Simulation summary

Within r2SCAN, SrLaCuGaO$_{5}$ in Cc is found to have an elastic stiffness constant C$_{11}$ of 194 GPa, an elastic stiffness constant C$_{12}$ of 97.1 GPa, an elastic stiffness constant C$_{13}$ of 89.6 GPa, an elastic stiffness constant C$_{22}$ of 175 GPa, an elastic stiffness constant C$_{23}$ of 75.7 GPa and an elastic stiffness constant C$_{33}$ of 191 GPa.
Within r2SCAN+rVV10, BaHfSe$_{3}$ in C2/c (remark: elastically unstable) is found to have an elastic stiffness constant C$_{11}$ of 65.9 GPa, an elastic stiffness constant C$_{12}$ of 26.8 GPa, an elastic stiffness constant C$_{13}$ of 16.8 GPa, an elastic stiffness constant C$_{22}$ of 73.6 GPa, an elastic stiffness constant C$_{23}$ of 19.8 GPa and an elastic stiffness constant C$_{33}$ of 119 GPa.
Within r2SCAN, CoPdPt$_{3}$ in C2/m is found to have an elastic stiffness constant C$_{46}$ of 17.1 GPa.
Within r2SCAN, BaPt(BO$_{3}$)$_{2}$ in R$\bar{3}$ is found to have an elastic stiffness constant C$_{15}$ of -15.1 GPa.
Li$_{5}$GaS$_{4}$ in P2$_{1}$/m was studied in r2SCAN, where its elastic stiffness constant C$_{11}$ equals 66.7 GPa, its elastic stiffness constant C$_{12}$ equals 14.2 GPa, its elastic stiffness constant C$_{13}$ equals 13.5 GPa, its elastic stiffness constant C$_{22}$ equals 72.0 GPa, its elastic stiffness constant C$_{23}$ equals 31.1 GPa and its elastic stiffness constant C$_{33}$ equals 66.9 GPa.
MnPd$_{11}$ in Immm was studied in r2SCAN, where its elastic stiffness constant C$_{44}$ equals 82.6 GPa, its elastic stiffness constant C$_{55}$ equals 86.0 GPa and its elastic stiffness constant C$_{66}$ equals 88.9 GPa.
Sr$_{2}$Pt$_{3}$AgGa$_{4}$ in P$\bar{4}$m2 was studied in r2SCAN, where its elastic stiffness constant C$_{11}$ equals 132 GPa, its elastic stiffness constant C$_{12}$ equals 62.0 GPa, its elastic stiffness constant C$_{13}$ equals 90.6 GPa, its elastic stiffness constant C$_{33}$ equals 123 GPa, its elastic stiffness constant C$_{44}$ equals 32.4 GPa and its elastic stiffness constant C$_{66}$ equals 12.4 GPa.
Within r2SCAN, SrHfIr2Al in I-4m2, #119 is found to have an elastic stiffness constant C$_{11}$ of 163 GPa, an elastic stiffness constant C$_{12}$ of 96.5 GPa, an elastic stiffness constant C$_{13}$ of 102 GPa, an elastic stiffness constant C$_{33}$ of 188 GPa, an elastic stiffness constant C$_{44}$ of 36.7 GPa and an elastic stiffness constant C$_{66}$ of 64.5 GPa.
La5Y2In4 in P2/m was studied in r2SCAN, where its elastic stiffness constant C$_{44}$ equals 18.0 GPa, its elastic stiffness constant C$_{55}$ equals 21.0 GPa, its elastic stiffness constant C$_{66}$ equals 25.0 GPa, its elastic stiffness constant C$_{15}$ equals 2.9 GPa, its elastic stiffness constant C$_{25}$ equals 2.4 GPa and its elastic stiffness constant C$_{35}$ equals 4.0 GPa.
KCdB$_{3}$O$_{6}$ in C2/c was studied in r2SCAN, where its elastic stiffness constant C$_{46}$ equals 6.4 GPa.
Within r2SCAN, TiTa$_{6}$Ru$_{2}$ in C2/m is found to have an elastic stiffness constant C$_{11}$ of 327 GPa, an elastic stiffness constant C$_{12}$ of 164 GPa, an elastic stiffness constant C$_{13}$ of 152 GPa, an elastic stiffness constant C$_{22}$ of 352 GPa, an elastic stiffness constant C$_{23}$ of 162 GPa and an elastic stiffness constant C$_{33}$ of 350 GPa.
Sc$_{12}$Co$_{6}$In in Im$\bar{3}$ was studied in r2SCAN, where its elastic stiffness constant C$_{11}$ equals 128 GPa, its elastic stiffness constant C$_{12}$ equals 48.0 GPa and its elastic stiffness constant C$_{44}$ equals 42.5 GPa.